Calculated properties

quartz (SiO2) (space group P3221), boron incorporated on the silicon sublattice adjacent to sodium in an interstitial position | HSE06 (remark: the host may rearrange around B_Si–Na_i(-2); some electrons of B_Si–Na_i(-2) may be the host's own; the host may rearrange around Na_i(-1)) | binding energy (positive if they attract) (B_Si(-1) + Na_i(-1) → B_Si–Na_i(-2)): 0.01 eV
HfSiO4 (space group I41/amd), phosphorus incorporated on the silicon sublattice adjacent to phosphorus incorporated on the silicon sublattice | r²SCAN | binding energy (positive if they attract) (P_Si(+1) + P_Si(+1) → P_Si–P_Si(+2)): -0.26 eV | binding energy (positive if they attract) (P_Si(-1) + P_Si(+1) → P_Si–P_Si(0)): 0.28 eV | binding energy (positive if they attract) (P_Si(-1) + P_Si(-1) → P_Si–P_Si(-2)): -0.27 eV
Si2N2O (space group Cmc21), vacancy of O next to interstitial H | HSE06 (remark: v_O–H_i(+3) is lower with its parts further apart) | binding energy (positive if they attract) (Fermi level at the valence band's top): -1.81 eV
theta-Al2O3, hafnium incorporated on the aluminum sublattice adjacent to nitrogen incorporated on the oxygen sublattice | PBE0 (remark: the host may rearrange around Hf_Al–N_O(+3)) | binding energy (positive if they attract) (Hf_Al(+1) + N_O(+2) → Hf_Al–N_O(+3)): -1.18 eV